Relaxed structures from a DFT study of interstitial Ge at the perfect screw dislocation in Si (Fd-3m)

They can include metastable forms and reference structures, such as a clean host or a free molecule. Learned potentials proposed many of the starting structures, and made any amorphous part.

The defect in the dipole's cell (GeSi576, charge -2), relaxed in r2SCAN:
577
Lattice="20.3435 -18.8596 1.9249 19.8426 18.8596 -1.9245 0 0 15.3992" pbc="T T T"
Si 28.889 9.818 -0.948
Si 13.286 8.963 -0.707
Si 26.648 9.096 -0.721
Si 13.281 6.609 -0.634
Si 15.505 9.772 -0.559
Si 24.411 13.013 -0.575
Si 17.76 5.876 -0.466
Si 24.43 5.934 -0.524
Si 19.978 6.684 -0.453
Si 19.972 9.04 -0.495
Si 22.193 9.847 -0.535
Si 15.502 12.13 -0.527
Si 22.188 12.205 -0.482
Si 17.721 12.935 -0.443
Si 17.787 3.522 -0.326
Si 17.707 15.29 -0.301
Si 19.916 16.105 -0.281
Si 32.475 0.319 -0.016
Si 15.73 0.361 -0.036
Si 39.084 0.387 0.016
Si 19.849 18.456 -0.025
Si 5.598 0.442 0.085
Si 28.748 0.561 0.324
Si 24.642 -3.504 0.383
Si 13.504 -2.814 0.358
Si 5.486 2.786 0.36
Si 34.529 3.471 0.404
Si 26.863 -2.704 0.517
Si 32.31 2.652 0.541
Si 11.32 -3.703 0.644
Si 7.718 3.509 0.607
Si 11.307 -6.021 0.721
Si 7.711 5.883 0.7
Si 29.154 -6.677 0.826
Si 30.013 6.667 0.856
Si 30.02 9.026 0.927
Si 9.055 -6.684 1.048
Si 9.927 6.651 1.045
Si 9.929 9.013 0.963
Si 31.392 -5.964 1.159
Si 31.397 -3.619 1.212
Si 27.754 3.687 1.236
Si 27.758 6.008 1.173
Si 12.17 9.74 1.184
Si 25.536 9.872 1.245
Si 12.203 2.677 1.347
Si 14.41 5.84 1.338
Si 25.54 12.229 1.306
Si 6.764 -2.664 1.382
Si 16.631 6.645 1.435
Si 23.314 6.716 1.407
Si 16.626 9.001 1.385
Si 23.313 9.073 1.375
Si 18.847 9.806 1.431
Si 14.387 12.902 1.393
Si 4.544 -3.484 1.503
Si 33.605 -2.815 1.531
Si 25.566 2.794 1.529
Si 14.425 3.483 1.488
Si 21.096 5.908 1.481
Si 18.837 12.162 1.476
Si 21.056 12.969 1.467
Si 10.286 -0.549 1.603
Si 18.906 2.737 1.635
Si 21.115 3.552 1.613
Si 21.03 15.323 1.614
Si 33.58 -0.466 1.879
Si 23.331 -0.379 1.916
Si 2.196 0.416 1.917
Si 12.406 0.353 1.881
Si 18.963 0.386 1.901
Si 25.5 0.432 1.85
Si 35.772 0.353 1.936
Si 16.765 -0.435 1.951
Si 6.677 -0.339 2.031
Si 19.164 -16.121 2.187
Si 21.373 -15.305 2.206
Si 21.28 -3.539 2.203
Si 16.829 -2.787 2.182
Si 23.49 -2.722 2.246
Si 21.351 -12.95 2.335
Si 19.092 -6.701 2.336
Si 21.31 -5.893 2.344
Si 14.618 -3.593 2.289
Si 35.667 2.699 2.276
Si 4.36 3.575 2.287
Si 16.884 -12.221 2.379
Si 23.568 -12.147 2.407
Si 16.877 -9.863 2.426
Si 23.569 -9.789 2.437
Si 19.099 -9.057 2.381
Si 14.632 -5.948 2.421
Si 14.66 -13.026 2.474
Si 25.793 -6.629 2.503
Si 10.156 -2.773 2.513
Si 12.413 -9.094 2.627
Si 25.788 -8.983 2.571
Si 12.417 -6.746 2.632
Si 28.038 -3.498 2.551
Si 31.161 3.483 2.577
Si 28.03 -5.865 2.686
Si 8.813 2.867 2.655
Si 31.152 5.847 2.708
Si 28.767 0.586 2.777
Si 8.711 0.562 2.933
Si 28.893 9.827 2.906
Si 7.935 -5.864 3.04
Si 11.059 5.849 3.039
Si 32.522 -6.777 3.098
Si 30.282 -2.842 3.104
Si 28.907 2.885 3.084
Si 26.649 6.738 3.146
Si 26.655 9.088 3.14
Si 7.948 -3.496 3.158
Si 11.061 3.483 3.18
Si 13.288 6.624 3.225
Si 13.285 8.981 3.158
Si 24.431 5.938 3.324
Si 15.508 9.776 3.296
Si 22.19 9.841 3.316
Si 15.501 12.132 3.332
Si 24.407 13.004 3.272
Si 24.446 3.583 3.447
Si 17.754 5.869 3.385
Si 19.974 6.678 3.398
Si 19.969 9.034 3.356
Si 22.186 12.198 3.367
Si 17.719 12.939 3.41
Si 34.708 -3.604 3.459
Si 3.396 -2.718 3.489
Si 15.562 2.696 3.472
Si 17.777 3.512 3.525
Si 36.92 -2.789 3.563
Si 22.235 2.771 3.554
Si 17.689 15.295 3.551
Si 19.902 16.107 3.572
Si 26.762 -0.329 3.735
Si 3.242 -0.377 3.829
Si 20.08 -0.404 3.846
Si 36.872 -0.436 3.839
Si 15.602 0.354 3.831
Si 22.26 0.419 3.813
Si 30.434 -0.609 3.851
Si 13.378 -0.461 3.931
Si 32.551 0.338 3.878
Si 5.407 0.437 3.903
Si 39.079 0.378 3.864
Si 19.836 18.457 3.851
Si 22.494 -16.094 4.107
Si 18.037 -15.346 4.147
Si 17.949 -3.573 4.122
Si 20.157 -2.756 4.096
Si 24.647 -3.48 4.227
Si 13.492 -2.806 4.209
Si 5.473 2.796 4.213
Si 18.011 -12.99 4.282
Si 24.688 -12.931 4.335
Si 20.23 -12.18 4.27
Si 20.224 -9.822 4.308
Si 22.446 -9.015 4.347
Si 15.756 -6.73 4.333
Si 22.443 -6.656 4.294
Si 17.974 -5.927 4.255
Si 26.871 -2.661 4.343
Si 34.523 3.473 4.263
Si 13.54 -12.245 4.445
Si 15.758 -9.087 4.368
Si 24.666 -5.845 4.385
Si 32.305 2.663 4.404
Si 26.911 -12.149 4.504
Si 13.54 -9.892 4.506
Si 26.913 -9.795 4.513
Si 11.26 -3.528 4.46
Si 7.658 3.687 4.494
Si 11.267 -5.903 4.558
Si 7.671 6.006 4.567
Si 29.147 -6.685 4.68
Si 30.018 6.65 4.7
Si 29.142 -9.043 4.755
Si 9.931 9.031 4.815
Si 30.02 9.012 4.771
Si 9.051 -6.669 4.905
Si 9.923 6.672 4.89
Si 31.403 -6.028 4.991
Si 31.405 -3.71 5.037
Si 27.785 5.921 5.02
Si 27.788 3.566 5.093
Si 12.165 9.772 5.05
Si 25.531 9.871 5.094
Si 6.774 -2.695 5.203
Si 12.213 2.647 5.226
Si 14.41 5.827 5.191
Si 16.627 8.998 5.237
Si 23.312 9.067 5.226
Si 25.531 12.225 5.159
Si 14.382 12.916 5.248
Si 4.552 -3.5 5.345
Si 14.433 3.466 5.345
Si 21.096 5.906 5.331
Si 16.631 6.639 5.288
Si 23.314 6.71 5.258
Si 18.849 9.806 5.281
Si 18.843 12.163 5.324
Si 21.063 12.972 5.316
Si 33.583 -2.812 5.381
Si 25.569 2.796 5.368
Si 8.691 0.533 5.455
Si 18.907 2.736 5.482
Si 21.118 3.551 5.462
Si 21.041 15.329 5.455
Si 25.617 0.449 5.643
Si 6.573 -0.371 5.736
Si 23.412 -0.367 5.737
Si 18.971 0.383 5.732
Si 33.558 -0.472 5.823
Si 16.781 -0.437 5.758
Si 35.757 0.331 5.809
Si 2.198 0.415 5.816
Si 12.299 0.322 5.877
Si 19.161 -16.13 6.039
Si 16.827 -2.787 6.025
Si 21.373 -15.317 6.054
Si 14.617 -3.597 6.135
Si 21.287 -3.531 6.052
Si 23.497 -2.71 6.092
Si 35.658 2.676 6.127
Si 4.357 3.576 6.143
Si 21.352 -12.961 6.184
Si 16.882 -12.219 6.231
Si 19.099 -9.054 6.234
Si 19.095 -6.697 6.19
Si 21.314 -5.887 6.196
Si 30.292 -0.603 6.213
Si 14.662 -13.027 6.332
Si 23.571 -12.155 6.258
Si 16.879 -9.861 6.279
Si 23.568 -9.798 6.287
Si 25.789 -6.651 6.347
Si 14.633 -5.952 6.262
Si 12.408 -9.093 6.45
Si 25.793 -9.013 6.415
Si 12.41 -6.735 6.435
Si 28.006 -3.498 6.376
Si 8.822 2.756 6.361
Si 31.136 3.459 6.443
Si 28.012 -5.863 6.534
Si 10.165 -2.884 6.506
Si 31.138 5.831 6.561
Si 30.243 -2.849 6.848
Si 10.266 -0.578 6.783
Si 28.891 9.811 6.75
Si 7.918 -5.864 6.898
Si 11.043 5.849 6.881
Si 32.508 -6.737 6.978
Si 7.918 -3.499 7.036
Si 28.903 2.784 6.99
Si 11.03 3.48 7.002
Si 26.655 6.721 6.971
Si 13.285 8.967 6.999
Si 26.656 9.07 6.975
Si 13.281 6.612 7.067
Si 15.504 9.775 7.144
Si 24.412 13.011 7.128
Si 17.763 5.875 7.237
Si 24.437 5.926 7.172
Si 19.982 6.683 7.249
Si 19.974 9.039 7.207
Si 22.195 9.845 7.167
Si 15.501 12.134 7.178
Si 22.19 12.203 7.218
Si 34.694 -3.591 7.311
Si 3.414 -2.717 7.329
Si 15.582 2.701 7.33
Si 24.455 3.571 7.299
Si 17.722 12.935 7.257
Si 36.908 -2.786 7.422
Si 28.728 0.486 7.441
Si 22.242 2.767 7.402
Si 17.791 3.52 7.377
Si 17.704 15.29 7.39
Si 19.914 16.106 7.412
Si 26.621 -0.382 7.648
Si 22.294 0.415 7.645
Si 13.569 -0.455 7.747
Si 3.374 -0.374 7.688
Si 20.086 -0.402 7.69
Si 36.851 -0.436 7.707
Si 15.734 0.36 7.669
Si 39.044 0.382 7.721
Si 19.846 18.458 7.664
Si 32.117 0.258 7.752
Si 5.598 0.443 7.784
Si 20.161 -2.754 7.946
Si 22.488 -16.091 7.967
Si 18.025 -15.355 7.995
Si 17.949 -3.566 7.971
Si 18.006 -12.998 8.131
Si 20.225 -12.186 8.116
Si 22.442 -6.664 8.144
Si 17.968 -5.923 8.105
Si 24.637 -3.501 8.07
Si 13.505 -2.814 8.059
Si 5.487 2.788 8.06
Si 34.481 3.432 8.099
Si 24.692 -12.927 8.195
Si 20.223 -9.829 8.157
Si 15.751 -9.088 8.218
Si 22.444 -9.02 8.196
Si 15.749 -6.73 8.185
Si 24.663 -5.859 8.232
Si 26.849 -2.692 8.2
Si 13.524 -12.242 8.294
Si 11.32 -3.704 8.345
Si 32.249 2.605 8.26
Si 7.718 3.513 8.307
Si 26.906 -12.123 8.402
Si 13.524 -9.876 8.353
Si 26.913 -9.771 8.39
Si 11.307 -6.024 8.421
Si 7.713 5.889 8.4
Si 29.151 -6.654 8.53
Si 29.147 -9.019 8.608
Si 30.015 6.652 8.554
Si 30.019 9.014 8.624
Si 9.055 -6.689 8.747
Si 9.927 6.661 8.743
Si 9.928 9.026 8.659
Si 31.374 -5.892 8.843
Si 31.331 -3.52 8.914
Si 27.771 3.621 8.931
Si 27.77 5.955 8.869
Si 12.164 9.774 8.875
Si 25.544 9.855 8.941
Si 12.204 2.678 9.047
Si 14.411 5.842 9.038
Si 25.544 12.217 9.003
Si 6.765 -2.664 9.081
Si 16.632 6.646 9.135
Si 23.323 6.707 9.107
Si 16.626 9.003 9.085
Si 23.318 9.064 9.075
Si 18.848 9.806 9.13
Si 14.379 12.927 9.087
Si 4.546 -3.486 9.203
Si 33.563 -2.789 9.234
Si 25.574 2.788 9.229
Si 14.426 3.484 9.187
Si 21.103 5.904 9.181
Si 18.84 12.162 9.174
Si 21.058 12.969 9.166
Si 10.286 -0.551 9.304
Si 29.987 -0.26 9.262
Si 18.916 2.734 9.335
Si 21.127 3.547 9.313
Si 21.032 15.323 9.307
Si 23.384 -0.373 9.617
Si 33.463 -0.442 9.568
Si 2.193 0.418 9.611
Si 12.405 0.353 9.581
Si 18.983 0.383 9.603
Si 25.568 0.437 9.553
Si 16.779 -0.435 9.653
Si 6.679 -0.339 9.729
Si 35.698 0.341 9.655
Si 19.152 -16.125 9.89
Si 21.364 -15.306 9.906
Si 21.29 -3.536 9.904
Si 16.833 -2.788 9.883
Si 23.505 -2.72 9.947
Si 21.349 -12.95 10.035
Si 19.093 -6.704 10.036
Si 21.312 -5.892 10.044
Si 14.621 -3.594 9.989
Si 35.643 2.69 9.971
Si 4.36 3.578 9.985
Si 16.867 -12.236 10.079
Si 23.569 -12.141 10.107
Si 16.872 -9.874 10.126
Si 23.575 -9.781 10.137
Si 19.094 -9.063 10.081
Si 14.631 -5.949 10.12
Si 14.642 -13.055 10.174
Si 25.813 -6.601 10.203
Si 28.044 -3.42 10.217
Si 10.155 -2.775 10.213
Si 12.411 -9.1 10.326
Si 25.795 -8.962 10.269
Si 12.416 -6.75 10.332
Si 31.147 3.481 10.285
Si 28.05 -5.805 10.39
Si 8.814 2.869 10.353
Si 31.146 5.843 10.415
Si 8.712 0.563 10.632
Si 28.894 9.821 10.604
Si 7.936 -5.868 10.739
Si 30.175 -2.424 10.659
Si 11.06 5.853 10.735
Si 32.508 -6.734 10.78
Si 28.898 2.917 10.843
Si 26.662 6.709 10.846
Si 13.281 8.994 10.846
Si 26.661 9.067 10.838
Si 7.947 -3.499 10.857
Si 11.061 3.486 10.878
Si 13.286 6.634 10.919
Si 24.439 5.927 11.028
Si 15.505 9.785 10.992
Si 22.192 9.839 11.014
Si 15.499 12.142 11.021
Si 24.408 13.002 10.967
Si 34.715 -3.574 11.143
Si 28.814 0.638 11.068
Si 17.756 5.868 11.083
Si 19.976 6.677 11.095
Si 19.97 9.034 11.054
Si 22.187 12.197 11.065
Si 17.72 12.941 11.106
Si 3.397 -2.717 11.185
Si 15.564 2.696 11.169
Si 17.78 3.511 11.221
Si 24.458 3.572 11.152
Si 17.702 15.296 11.241
Si 36.93 -2.783 11.254
Si 22.246 2.767 11.258
Si 19.911 16.108 11.267
Si 3.245 -0.376 11.522
Si 20.106 -0.403 11.549
Si 36.89 -0.431 11.513
Si 26.73 -0.338 11.501
Si 15.604 0.353 11.526
Si 22.297 0.415 11.518
Si 19.851 18.459 11.539
Si 13.379 -0.462 11.629
Si 5.409 0.438 11.598
Si 32.45 0.354 11.631
Si 39.091 0.384 11.553
Si 22.494 -16.091 11.804
Si 18.018 -15.351 11.846
Si 17.955 -3.572 11.822
Si 20.165 -2.755 11.798
Si 24.656 -3.484 11.935
Si 13.491 -2.807 11.907
Si 5.474 2.797 11.909
Si 18.004 -12.994 11.981
Si 24.691 -12.927 12.033
Si 20.224 -12.182 11.968
Si 20.223 -9.824 12.007
Si 22.446 -9.015 12.047
Si 15.757 -6.731 12.032
Si 22.447 -6.656 11.994
Si 17.975 -5.927 11.954
Si 34.515 3.483 11.96
Si 13.534 -12.25 12.143
Si 15.756 -9.088 12.066
Si 24.671 -5.845 12.087
Si 26.881 -2.669 12.05
Si 32.293 2.677 12.116
Si 26.913 -12.142 12.202
Si 13.538 -9.896 12.205
Si 26.919 -9.785 12.21
Si 11.259 -3.53 12.159
Si 7.659 3.688 12.192
Si 11.266 -5.906 12.256
Si 30.37 -0.47 12.29
Si 7.673 6.008 12.264
Si 29.162 -6.667 12.37
Si 30.012 6.653 12.406
Si 29.147 -9.026 12.453
Si 9.934 9.032 12.507
Si 30.018 9.014 12.474
Si 9.051 -6.674 12.604
Ge 31.393 -3.594 12.629
Si 9.925 6.674 12.587
Si 31.403 -5.982 12.677
Si 12.167 9.778 12.742
Si 27.78 3.578 12.848
Si 27.778 5.932 12.757
Si 25.532 9.87 12.785
Si 6.773 -2.695 12.902
Si 12.212 2.648 12.923
Si 14.408 5.83 12.884
Si 16.626 9 12.931
Si 23.312 9.066 12.924
Si 25.53 12.225 12.853
Si 14.385 12.921 12.942
Si 4.551 -3.501 13.041
Si 14.432 3.468 13.04
Si 21.096 5.906 13.029
Si 16.63 6.641 12.984
Si 23.314 6.709 12.955
Si 18.848 9.807 12.978
Si 18.842 12.165 13.021
Si 21.063 12.973 13.014
Si 33.627 -2.786 13.084
Si 25.567 2.793 13.091
Si 8.689 0.533 13.152
Si 18.906 2.736 13.18
Si 21.117 3.551 13.159
Si 21.041 15.33 13.156
Si 6.571 -0.371 13.434
Si 33.67 -0.435 13.439
Si 18.97 0.383 13.423
Si 25.624 0.444 13.399
Si 16.78 -0.437 13.452
Si 23.419 -0.369 13.475
Si 2.208 0.417 13.51
Si 35.837 0.367 13.493
Si 12.297 0.323 13.573
Si 19.162 -16.125 13.731
Si 16.827 -2.788 13.722
Si 21.374 -15.313 13.751
Si 14.617 -3.597 13.833
Si 21.292 -3.531 13.756
Si 23.506 -2.715 13.801
Si 35.678 2.707 13.818
Si 4.359 3.575 13.84
Si 21.355 -12.957 13.881
Si 16.881 -12.215 13.931
Si 19.1 -9.052 13.933
Si 19.096 -6.696 13.889
Si 21.316 -5.887 13.895
Si 14.66 -13.02 14.033
Si 23.574 -12.152 13.956
Si 16.879 -9.858 13.977
Si 23.571 -9.795 13.985
Si 25.799 -6.648 14.049
Si 14.632 -5.952 13.96
Si 12.407 -9.093 14.149
Si 25.799 -9.012 14.114
Si 12.409 -6.736 14.134
Si 28.026 -3.501 14.093
Si 8.822 2.756 14.059
Si 31.124 3.465 14.149
Si 28.028 -5.865 14.231
Si 10.164 -2.884 14.205
Si 31.132 5.838 14.268
Si 10.265 -0.578 14.48
Si 7.918 -5.865 14.595
Si 30.281 -2.919 14.627
Si 11.043 5.847 14.578
Si 32.508 -6.729 14.654
Si 7.916 -3.499 14.735
Si 30.435 -0.605 14.652
Si 11.03 3.48 14.7
Si 26.638 6.755 14.677
Si 28.903 2.759 14.756
Si 34.731 -3.583 15
Si 3.414 -2.717 15.028
Si 15.578 2.703 15.026
Si 24.441 3.578 15.005
Si 36.939 -2.785 15.118
Si 22.23 2.77 15.105
Si 22.261 0.417 15.346
Si 13.567 -0.455 15.443
Si 3.373 -0.374 15.387
Si 20.063 -0.403 15.389
Si 26.649 -0.378 15.406
Si 36.904 -0.435 15.391
Si 20.155 -2.754 15.644
Si 22.491 -16.089 15.663
Si 18.044 -15.337 15.692
Si 17.944 -3.567 15.669
Si 18.016 -12.984 15.828
Si 20.233 -12.178 15.814
Si 22.442 -6.663 15.843
Si 17.967 -5.924 15.804
Si 24.692 -12.929 15.893
Si 20.227 -9.823 15.855
Si 15.751 -9.086 15.918
Si 22.447 -9.019 15.894
Si 15.747 -6.729 15.883
Si 24.664 -5.863 15.931
Si 13.522 -12.237 15.996
Si 26.907 -12.129 16.1
Si 13.523 -9.872 16.053
Si 26.913 -9.779 16.089
Si 29.15 -9.038 16.308
